DFT results

PdRuSi₄ [R3̄m, rhombohedral], neutral vacancy on the ruthenium sublattice, 24-site supercell
functional: r2SCAN meta-GGA
mean radial displacement of the defect's first coordination shell (positive outward): -0.183 Å
largest displacement of a host atom: 1.406 Å

ScYN₂ [P4/mmm, tetragonal], neutral antisite scandium on the yttrium sublattice, 32-site supercell
functional: r2SCAN meta-GGA
mean radial displacement of the defect's first coordination shell (positive outward): -0.059 Å
largest displacement of a host atom: 0.059 Å

ordered In₀.₇₅Ga₀.₂₅Se₀.₇₅S₀.₂₅ [P3m1, trigonal], neutral antisite selenium on the sulfur sublattice, 32-site supercell
functional: r2SCAN+D3(BJ)
mean radial displacement of the defect's first coordination shell (positive outward): 0.034 Å
largest displacement of a host atom: 0.037 Å

ordered Hf₀.₅Zr₀.₂₅Ti₀.₂₅O₂ [Pmm2, orthorhombic], neutral vacancy on the hafnium sublattice (site 1 of 2), 24-site supercell
functional: GGA-PBE
mean radial displacement of the defect's first coordination shell (positive outward): 0.163 Å
largest displacement of a host atom: 0.288 Å

CdGdCsTe₃ [Cmcm, orthorhombic], neutral vacancy on the tellurium sublattice (3-fold site), 36-site supercell
functional: GGA-PBEsol
mean radial displacement of the defect's first coordination shell (positive outward): -0.158 Å
largest displacement of a host atom: 0.782 Å

Cd3ZnS3Se [P3m1], neutral Se-on-S antisite (site 2 of 3), 32-atom cell
functional: GGA-PBE
mean radial displacement of the defect's first coordination shell (positive outward): 0.078 Å
largest displacement of a host atom: 0.109 Å

PtTiS₄ [P3̄m1, trigonal], neutral vacancy on the platinum sublattice, 24-site supercell
functional: PBE+D3(BJ)
mean radial displacement of the defect's first coordination shell (positive outward): -0.129 Å
largest displacement of a host atom: 0.631 Å

L12-ordered Pd₃Co, neutral vacancy on the cobalt sublattice, 32-site supercell
functional: GGA-PBE
mean radial displacement of the defect's first coordination shell (positive outward): 0.002 Å
largest displacement of a host atom: 0.004 Å